DFT results

| Compound | Case | Method | Remark | Cu 2p3/2 BE (vs. E<sub>F</sub>, one-point calibration to experiment) [eV] | Cu 2p3/2 chemical shift referenced to the substrate's own Cu 2p3/2 line [eV] |
|---|---|---|---|---|---|
| bare (110)-oriented copper surface | surface Cu atom (bonded to 7 Cu, and to C of the adsorbate; 0.1 Å above the adsorbate-free surface's top heavy atom) beside the adsorbed product of the step AlMe3 → AlMe2* + Me*, adsorbed at a surface density of 0.93 × 10¹⁴ per cm² | PBEsol ΔSCF on r²SCAN+rVV10 geometries | its lab check passed, but had no case like this; the product may have lower forms | 932.54 | -0.27 |